First-principles data

RPBE on r²SCAN geometries predicts that vacancy-mediated indium diffusion in hexagonal tantalum nitride (TaN) (P-6m2) (replacing nitrogen, with a nitrogen-site vacancy as its partner) (remark: not checked against measurements; a structure wasn't relaxed in its final electronic state; activation energies built on it missed their lab check) has a barrier to migration parallel to the (001) plane of 3.80 eV, an upper bound on the migration barrier for three-dimensional diffusion of 4.66 eV and an energy of the highest solute–vacancy exchange transition state above the lowest-energy solute–vacancy pair of 2.36 eV.